Relaxed structures from a DFT study of B on P's site in GaAl3P4 (P-43m)

They can include metastable forms and reference structures, such as a clean host or a free molecule. Learned potentials proposed many of the starting structures, and made any amorphous part.

A periodic cell (Al18BGa6P23, net moment 2 μB), relaxed in DD-RSH-CAM with forces of up to 0.14 eV/Å left:
48
Lattice="-5.4726 -5.4726 5.4726 -5.4726 5.4726 5.4726 -5.4726 0 -10.9453" pbc="T T T"
Al -8.227 -0.047 -8.168
P -6.859 1.369 -6.859
P -9.552 -1.452 -6.761
Ga -10.943 -0.023 -5.467
Ga -5.467 -0.006 -5.509
Al -8.222 2.763 -5.486
Ga -10.951 -5.319 -5.305
Al -8.197 -2.866 -5.331
B -9.577 -4.138 -4.153
P -6.822 -1.377 -4.108
P -9.569 1.372 -4.108
Al -10.935 -2.86 -2.854
Al -8.201 -0.011 -2.755
Al -13.687 -0.011 -2.704
Al -2.743 0.006 -2.733
Al -10.931 2.762 -2.742
P -9.569 -1.447 -1.455
P -9.531 4.175 -1.45
P -6.828 -4.089 -1.39
P -4.099 -1.366 -1.366
P -12.301 1.377 -1.375
P -6.846 1.374 -1.387
P -15.093 -1.307 -1.308
Ga -10.928 -0.04 -0.062
Al -8.198 -2.739 -0.017
Ga -5.475 0.015 0.013
Al -8.205 2.766 -0.039
P -12.309 -1.357 1.348
P -9.568 1.368 1.326
P -9.575 -4.098 1.355
P -6.834 -1.384 1.375
P -1.391 -1.376 1.381
P -4.102 1.375 1.416
P -6.852 4.113 1.365
Al -13.672 0.146 2.601
Al -10.946 -2.728 2.726
Al -8.2 0.011 2.717
Al -10.921 2.741 2.726
Al -5.471 -2.749 2.767
Al -5.484 2.769 2.764
P -6.863 -4.104 4.115
P -9.573 -1.363 4.087
P -6.84 1.366 4.107
Al -8.23 -2.737 5.471
Ga -10.942 0.003 5.465
Al -8.21 2.734 5.473
P -6.854 -1.392 6.85
P -9.567 1.37 6.856

A periodic cell (Al18BGa6P23, charge -2), relaxed in DD-RSH-CAM:
48
Lattice="-5.4726 -5.4726 5.4726 -5.4726 5.4726 5.4726 -5.4726 0 -10.9453" pbc="T T T"
Al -8.184 -0.022 -8.192
P -6.818 1.395 -6.877
P -9.543 -1.398 -6.826
Ga -10.938 -0.028 -5.475
Ga -5.496 -0.021 -5.501
Al -8.192 2.74 -5.497
Ga -10.744 -5.291 -5.284
Al -8.374 -2.903 -5.306
B -9.561 -4.094 -4.093
P -12.288 -1.398 -4.079
P -6.87 -1.394 -4.126
P -9.571 1.377 -4.104
P -12.288 4.124 -4.123
Al -10.771 -2.904 -2.904
Al -5.501 -2.731 -2.742
Al -13.658 -0.022 -2.723
Al -8.211 -0.02 -2.744
Al -2.719 0.021 -2.727
Al -10.967 2.74 -2.726
P -9.594 -1.394 -1.403
P -4.095 -1.375 -1.38
P -12.347 1.395 -1.352
P -6.845 1.374 -1.377
P -9.555 4.12 -1.408
P -15.059 -1.349 -1.35
Al -8.215 -2.732 -0.028
Ga -10.974 -0.024 -0.031
Ga -5.464 0.006 0.002
Al -8.226 2.753 -0.021
P -9.577 -4.104 1.364
P -6.846 -1.376 1.37
P -12.352 -1.35 1.388
P -9.586 1.374 1.357
P -4.085 1.375 1.379
P -6.844 4.097 1.371
Al -13.851 0.163 2.568
Al -10.962 -2.721 2.712
Al -8.217 0.009 2.727
Al -5.469 -2.734 2.759
Al -5.452 2.753 2.753
P -6.813 -4.122 4.123
P -9.572 -1.377 4.097
P -12.348 1.355 4.07
P -6.845 1.372 4.097
Al -8.174 -2.733 5.468
Ga -10.959 0.018 5.454
Al -8.19 2.752 5.489
P -9.566 1.368 6.847

A periodic cell (Al18BGa6P23, charge -1, net moment 1 μB), relaxed in DD-RSH-CAM:
48
Lattice="-5.4726 -5.4726 5.4726 -5.4726 5.4726 5.4726 -5.4726 0 -10.9453" pbc="T T T"
P -6.825 -1.344 -9.59
Al -8.202 -0.052 -8.164
P -6.856 1.382 -6.85
P -9.546 -1.462 -6.763
Ga -10.942 -0.039 -5.458
Ga -5.496 -0.015 -5.505
Al -8.22 2.754 -5.49
Ga -10.817 -5.31 -5.348
Al -8.256 -2.949 -5.305
B -9.657 -4.095 -4.101
P -12.301 -1.407 -4.071
P -6.855 -1.405 -4.114
P -9.574 1.374 -4.101
P -4.113 1.369 -4.114
Al -10.842 -2.888 -2.837
Al -5.46 -2.722 -2.74
Al -13.673 -0.023 -2.726
Al -8.212 -0.02 -2.747
Al -2.729 0.015 -2.74
Al -10.953 2.758 -2.743
P -9.55 4.184 -1.462
P -6.844 -4.086 -1.395
P -9.584 -1.403 -1.404
P -4.085 -1.367 -1.372
P -12.313 1.375 -1.369
P -6.845 1.376 -1.39
Al -8.216 2.781 -0.056
Al -8.211 -2.729 -0.016
Ga -10.934 -0.021 -0.037
Ga -5.467 0.011 0.001
P -9.566 1.393 1.338
P -6.837 -1.375 1.374
P -12.339 -1.335 1.362
P -4.088 1.356 1.398
P -6.846 4.102 1.359
Al -13.733 0.207 2.559
Al -10.959 -2.714 2.714
Al -8.207 0.016 2.72
Al -5.465 2.746 2.746
Al -5.47 -2.744 2.761
P -6.84 -4.115 4.109
P -9.568 -1.373 4.093
P -6.835 1.362 4.105
P -4.133 4.128 4.118
Al -8.194 -2.741 5.478
Ga -10.947 0.01 5.456
Al -8.187 2.747 5.483
P -9.563 1.374 6.846

A periodic cell (Al18BGa6P23, charge +4), relaxed in DD-RSH-CAM with forces of up to 0.12 eV/Å left:
48
Lattice="-5.4726 -5.4726 5.4726 -5.4726 5.4726 5.4726 -5.4726 0 -10.9453" pbc="T T T"
P -6.981 1.334 -6.795
P -9.614 -1.535 -6.679
Ga -5.493 0.031 -5.478
Ga -10.955 -0.032 -5.436
Al -8.287 2.671 -5.362
Al -8.123 -2.839 -5.341
P -6.824 -1.378 -4.095
P -9.672 1.355 -4.023
Al -8.188 0.027 -2.777
Al -5.454 -2.709 -2.731
Al -2.856 0.042 -2.734
Al -10.92 2.823 -2.679
Al -11.347 -2.429 -2.399
P -9.559 4.291 -1.488
P -6.837 -4.043 -1.382
P -9.49 -1.44 -1.446
P -4.13 -1.352 -1.357
P -6.887 1.422 -1.394
P -12.303 1.271 -1.331
P -14.702 -0.826 -0.816
Ga -0.43 -0.198 -0.143
Al -8.246 2.838 -0.091
Al -8.201 -2.759 0.042
Ga -10.716 -0.012 -0.037
Ga -5.542 -0.005 -0.027
B -13.496 0.308 0.312
P -12.304 -1.307 1.245
P -9.536 1.448 1.347
P -9.654 -4.048 1.36
P -6.871 -1.356 1.391
P -4.155 1.325 1.417
P -6.931 4.191 1.357
P -1.508 -1.416 1.497
Al -5.844 2.479 2.464
Al -13.576 0.152 2.635
Al -8.229 0.019 2.73
Al -10.932 -2.692 2.8
Al -5.522 -2.725 2.766
Al -2.893 -0.068 2.853
P -6.961 -4.048 4.101
P -9.589 -1.326 4.116
P -6.888 1.363 4.188
Ga -10.98 0.01 5.448
Al -8.332 -2.747 5.507
Al -8.309 2.736 5.496
P -6.951 -1.359 6.827
P -9.675 1.396 6.848
Al -8.27 0.085 8.142

A periodic cell (Al18BGa6P23, charge +2), relaxed in DD-RSH-CAM with forces of up to 0.19 eV/Å left:
48
Lattice="-5.4726 -5.4726 5.4726 -5.4726 5.4726 5.4726 -5.4726 0 -10.9453" pbc="T T T"
P -6.901 -1.408 -9.507
P -9.603 -1.423 -6.781
P -6.945 1.312 -6.781
Ga -5.354 0.058 -5.522
Al -8.299 2.715 -5.416
Al -8.223 -2.657 -5.269
P -6.662 -1.288 -4.175
P -9.638 1.347 -4.068
B -8.887 -3.39 -3.339
Al -8.129 -0.01 -2.878
Al -2.764 0.013 -2.788
Al -10.959 2.726 -2.689
Al -5.501 2.739 -2.748
Al -11.368 -2.538 -2.512
P -9.205 -1.958 -2.01
P -4.063 -1.359 -1.379
P -6.868 1.34 -1.412
P -9.561 4.101 -1.404
P -12.422 1.425 -1.344
Al -8.189 2.741 -0.057
Al -8.106 -2.83 -0.049
Ga -5.485 -0.017 -0.04
Ga -11.24 0.252 0.264
P -9.55 -4.027 1.339
P -6.859 -1.38 1.328
P -9.521 1.367 1.348
P -6.862 4.1 1.348
P -12.428 -1.368 1.415
P -4.148 1.336 1.378
Al -5.483 -2.726 2.721
Al -8.211 -0.049 2.725
Al -5.531 2.701 2.703
Al -10.891 2.772 2.723
Al -2.833 -0.03 2.767
Al -13.799 0.123 2.767
P -6.878 -4.073 4.084
P -9.567 -1.422 4.078
P -12.196 1.327 4.064
P -6.884 1.354 4.091
P -4.114 4.065 4.083
Ga -5.803 5.172 5.206
Al -8.28 -2.784 5.489
Ga -10.896 -0.068 5.459
Ga -5.497 0.007 5.456
Al -8.245 2.703 5.471
P -6.948 -1.331 6.801
P -9.615 1.369 6.844
Al -8.28 0.044 8.221
